DFT results

* pristine TiN(100), reaction TiCl4 → TiCl3* + Cl* at a full inhibitor layer of acetylacetone (enol) (bound by Hacac → C5H7O2* + ½ H2; 3.4 per nm²), less one molecule per cell,, 1.78 nm² surface unit cell, gas-phase pressure of 10 Pa: transition-state theory on optB88-vdW//r²SCAN+rVV10 (remark: not checked against measurements; from a constrained structure, not a true saddle; the rate leaves out the wait in a deeper state, so may be far too fast; the top may be a constrained point on the way into the layer; with estimated vibrations) log10 of the rate constant of the reverse reaction in s⁻¹ at 250 °C -8.8, log10 of the fraction of impinging molecules that react at 250 °C 0.0
* OH-terminated a-HfO₂ (6.7 groups/nm²) with MoOCl₄ dissociatively chemisorbed as MoOCl₃* + Cl*, reaction MoOCl3* + H2 → MoHOCl2* + HCl, 1.19 nm² surface unit cell, gas-phase pressure of 10 Pa: transition-state theory on HSE06-D3(BJ)//r²SCAN+rVV10 (remark: not checked against measurements; a lower path may exist; one patch of a glass that a learned potential made; other bonds change too; the precursor's own reaction is doubtful; the reference surface relaxed to a lower form) log10 of the rate constant of the reverse reaction in s⁻¹ at 250 °C 5.9
* W (110), bare, reaction Hf(NEtMe)4 → C12H31HfN4* + H* (by C-H scission; Hf(NEtMe)4 = tetrakis(ethylmethylamido)hafnium) at a full inhibitor layer of butanethiol (bound by BuSH → C4H9* + S* + ½ H2; 2.7 per nm²), 1.48 nm² surface unit cell, gas-phase pressure of 10 Pa: transition-state theory on rev-vdW-DF2//r²SCAN+rVV10 (remark: not checked against measurements; a product has no bond to the surface, and might desorb; the inhibitors move aside, over an unknown barrier; with estimated vibrations) log10 of the rate constant of the reverse reaction in s⁻¹ at 250 °C 9.3
* amorphous Si₃N₄ film surface with NH₂ and NH site densities of 4.3 and 4.3 nm⁻², respectively, reaction C4H11N* → C4H8 + H2N* + H* at a full inhibitor layer of butylamine (bound by BuNH2 → C4H11N*; 1.7 per nm²), in-plane cell area 1.16 nm²: transition-state theory on HSE06-D3(BJ)//r²SCAN+rVV10 (remark: r2SCAN+rVV10 missed its lab check on layers' densities and losses; its edge-sharing tetrahedra may be unusually reactive; one patch of a glass that a learned potential made; other bonds change too; the slab has a lower form) log10 of the rate constant of the reverse reaction in s⁻¹ at 250 °C -6.7, Ea,des of the gaseous product at 250 °C (Arrhenius) 0.43 eV, common logarithm of k_des in s⁻¹ for the volatile product at 250 °C 12.0
* bare Cu(111), reaction Hf(NMe2)4 → C8H23HfN4* + H* (by C-H scission; Hf(NMe2)4 = tetrakis(dimethylamido)hafnium) at a full inhibitor layer of hexafluoroacetylacetone (enol) (bound by Hhfac → C5HO2F6* + ½ H2; 2.7 per nm²), less one molecule per cell,, 1.48 nm² cell, gas at 10 Pa: transition-state theory on r²SCAN+rVV10 (remark: not checked against measurements; a product has no bond to the surface, and might desorb; an unconfirmed saddle; the inhibitors move aside, over an unknown barrier; with estimated vibrations) log10 of the rate constant of the reverse reaction in s⁻¹ at 250 °C 10.7
* Ru (0001), bare, reaction C4H10O3P* + H2O → BuPO3H2 + OH* at a full inhibitor layer of butylphosphonic acid (bound by BuPO3H2 → PC4H10O3* + ½ H2; 5.7 per nm²), 1.57 nm² surface unit cell, gas-phase pressure of 10 Pa: transition-state theory on r²SCAN+rVV10 (remark: this method missed its lab check on layers' densities and losses; a higher saddle may lie on the way; a lower path may exist; other bonds change too) log10 of the rate constant of the reverse reaction in s⁻¹ at 250 °C 10.4
* a-SiO₂ with a surface OH coverage of 4.1 per nm², reaction O-H* + Ru(PhEt)(Et-chd) → O-Ru(PhEt)(Et-chd·H)* (Ru(PhEt)(Et-chd) = (1-ethyl-1,4-cyclohexadiene)(ethylbenzene)ruthenium) at a full inhibitor layer of (dimethylamino)trimethylsilane (bound by SiMe3(NMe2) + H* → SiC3H9* + C2H7N; 2.8 per nm²), 1.45 nm² surface unit cell, gas-phase pressure of 10 Pa: transition-state theory on optB88-vdW//r²SCAN+rVV10 (remark: not checked against measurements; a higher saddle may lie on the way; a spectator ligand has slipped on or left its metal; an unconfirmed saddle; one patch of a glass that a learned potential made; the slab has a lower form; with estimated vibrations) log10 of the rate constant of the reverse reaction in s⁻¹ at 250 °C 5.3
* Mo (110), bare, reaction Mo(CO)6 → Mo(CO)5* + CO* at a full inhibitor layer of pivalic acid (bound by tBuCOOH → C5H9O* + O* + ½ H2; 2.6 per nm²), less one molecule per cell,, 1.54 nm² surface unit cell, gas-phase pressure of 10 Pa: transition-state theory on r²SCAN+rVV10 (remark: not checked against measurements; with estimated vibrations) log10 of the rate constant of the reverse reaction in s⁻¹ at 250 °C 3.1, log10 of the fraction of impinging molecules that react at 250 °C 0.0
* a-Al₂O₃ with a surface OH coverage of 7.2 per nm², reaction [C2H5O]* + Hf(NMe2)4 → NMe2* + [C2H5O]Hf(NMe2)3 (Hf(NMe2)4 = tetrakis(dimethylamido)hafnium) at a full inhibitor layer of ethanol (bound by EtOH + OH* → C2H5O* + H2O; 5.4 per nm²), 1.11 nm² surface unit cell, gas-phase pressure of 10 Pa: transition-state theory on r²SCAN+rVV10 (remark: not checked against measurements; from a constrained structure, not a true saddle; in the adsorbed product the ligand only bridges to the surface; one patch of a glass that a learned potential made; the products lie above the transition state; the slab has a lower form; with estimated vibrations) log10 of the rate constant of the reverse reaction in s⁻¹ at 250 °C 9.3